Simulation summary

atomic Co adsorbed on Co(0001) | r2SCAN+rVV10//rev-vdW-DF2 (remark: the same calculation in rev-vdW-DF2 missed its lab check) | formation energy (against Co(s)): 0.95 eV
amorphous 2:1:1 indium-gallium-zinc oxide, Ga atom (bonded to 4 O; 3.00 Å from the defect) at an O vacancy holding one H (charge -1; as H on metal; the missing O was bonded to 3 In and 1 Ga; nearest metals In at 1.8 Å, In at 2.4 Å, Ga at 2.6 Å, In at 3.5 Å and In at 3.6 Å) | LAK on r2SCAN geometries (remark: such values missed their lab check; a learned potential made the glass; it may ionize in a larger cell; metals trap two of the electrons, and in HSE06 such forms are almost never as stable as charge +1; includes a lasting rearrangement of the glass) | quadrupole coupling C_Q of ⁷¹Ga: 25.2 MHz
uncharged aqueous species [B(HO₂)(OH)₂], trigonal planar, singlet, ligand bound by 1 O, protonated at O; ligand, in any protonation state: peroxide | ωB97M-V/SMD//B3LYP-D4 with no outer waters | Wiberg bond order from B to the ligand's O: 0.88 | lowest Wiberg bond order from B to hydroxide: 1.02 | highest Wiberg bond order from B to hydroxide: 1.03
gaseous ZnH(tBu), name: (tert-butyl)hydridozinc | ωB97X-D3(BJ) | Hirshfeld charge on the Zn atom: 0.41 e | Hirshfeld charge on the lone H on the central Zn: -0.18 e | Hirshfeld charge on the tert-butyl ligand: -0.23 e
intermediate in the aqueous oxidation of the Ge-H bond of Ge(OH)3-H by peracetic acid, 3 further explicit waters, etchant at 1 mol/L, multistep oxidation; at this point: adduct | ωB97M-V/SMD//B3LYP-D4 | Ge-H Wiberg bond order (bond to the leaving group): 0.85 | intrinsic atomic orbital charge on the central Ge: 1.45 e | intrinsic atomic orbital charge on the leaving H: -0.13 e
a single Ru adatom on Cu(111) with Pd in a quarter of its top layer | DFT (PBEsol) (remark: the same calculation in r2SCAN+rVV10 missed its lab check on metal adatoms; the added element's arrangement is assumed) | adsorption energy from the free atom (negative if bound): -3.889 eV
pseudomorphic Co on TiN(111) with a full monolayer of O on the next N sites | r2SCAN+rVV10 (remark: this method missed its lab check on wetting; an idealized termination; the reference is hcp Co, though this method puts fcc lower) | energy per atom to add monolayer 1 from the unstrained bulk metal (negative if it wets): 1.88 eV | energy per atom to add monolayer 2 from the unstrained bulk metal: 0.06 eV | energy per atom to add monolayer 3 from the unstrained bulk metal: 0.46 eV | change in surface energy from the first monolayer, against the bulk metal: 3.90 J/m²
dissociation of SiCl₃I* into SiCl₂I* and Cl* on the Si-terminated HfSi(210) surface (lattice parameters b < c < a) | harmonic transition-state theory on rev-vdW-DF2 (remark: this method missed its lab check on barriers; it probably has a faster way to split; no saddle was found on the path) | log10 of the backward rate constant in s⁻¹ (300 °C, per site at unit coverages): 3.3 | log10 of the reaction probability per collision from the gas (300 °C): 0.0
the reaction SiClF3* → SiF3* + Cl* on Si-terminated TaSi2(10-12) | r2SCAN+rVV10//rev-vdW-DF2 (remark: not checked against measurements) | reaction energy (each species adsorbed separately): -0.89 eV
(001) surface of SnF₄, reaction SnI* + 3 F* → Sn vacancy + SnF3I(g) at a top Sn atom (originally bonded to 6 F), 1.65 nm² cell | HSE06-D3(BJ)//r2SCAN+rVV10 (remark: not checked against measurements) | desorption energy of the etch product: 4.03 eV
gas-phase ion-pair formation e⁻ + SrCp2 → SrCp⁺ + Cp⁻ + e⁻ | PBE0-D3(BJ)//ωB97X-D3(BJ) (remark: not checked against measurements) | thermochemical threshold energy at 0 K: 6.84 eV
amorphous SiO₂ with 4.1 OH/nm², reaction O-H* + HfCp2Cl2 → O-Hf(C5H5)Cl2* + CpH (HfCp2Cl2 = dichlorobis(cyclopentadienyl)hafnium) at a full inhibitor layer of bis(dimethylamino)dimethylsilane (bound by SiMe2(NMe2)2 + H* → SiC4H12N* + C2H7N; 2.1 per nm²), less one molecule per cell,, 1.45 nm² cell, gas at 10 Pa | transition-state theory on r2SCAN+rVV10 (remark: not checked against measurements; one patch of a glass that a learned potential made; the reference layer relaxed to a lower form; the slab has a lower form; with estimated vibrations) | log10 of the prefactor of the reaction from the adsorbed state in s⁻¹ (250 °C): 12.3 | log10 of the rate constant of the reaction from the adsorbed state in s⁻¹ (250 °C): -1.1
metathesis reaction MoOCl₄ + BH₃ → MoH(O)Cl₃ + BH₂Cl in the gas phase | collision theory for hard spheres 5 Å across (remark: not checked against measurements; no saddle was found, and the real rate may be far lower; one step's saddle wasn't found in DFT) | log10 of an upper bound on the rate constant in cm³ molecule⁻¹ s⁻¹ (100 °C, high-pressure limit): -9.2 | log10 of an upper bound on the rate constant in cm³ molecule⁻¹ s⁻¹ (200 °C, high-pressure limit): -9.2 | log10 of an upper bound on the rate constant in cm³ molecule⁻¹ s⁻¹ (300 °C, high-pressure limit): -9.1 | log10 of an upper bound on the rate constant in cm³ molecule⁻¹ s⁻¹ (400 °C, high-pressure limit): -9.1
Si(100)-(2×1), with one Cl on each dimer atom, PH3 adsorbed, 1.18 nm² cell, gas at 10 Pa | transition-state theory on HSE06-D3(BJ)//r2SCAN+rVV10 (remark: not checked against measurements) | log10 of the equilibrium fractional coverage by the intact molecule, ignoring reactions (250 °C): -8.1
bare Si0.5Ge0.5(100), with buckled dimers (p(2×2)), one impact of a neutral 25 eV Ar atom, incident along the normal, aimed at a point 0.1 Å from the middle of the widest gap between the top atoms, on a line that passes 0.51 Å from Ge 2.9 Å below the top and 1.52 Å from Ge 4.3 Å below the top, slab at 0 K, at the moment of the greatest force on the projectile | PBEsol on r2SCAN geometries (remark: not checked against measurements; one trajectory, not a mean) | potential energy (relative to the slab at rest and the projectile far away): 14.47 eV
(NH₂ + H)/AlN(10-10) at full coverage (one NH₂ atop each surface Al, one H atop each surface N), band of the antisymmetric N-H stretch of weakly hydrogen-bonded NH2 bonded to Al (3 modes per cell) at the reacting site after the step N-H* + HfCl4 → N-HfCl3* + HCl, 0.9 nm² cell | HSE06-D3(BJ) (remark: the product may have lower forms) | harmonic wavenumber (intensity-weighted mean): 3604 cm-1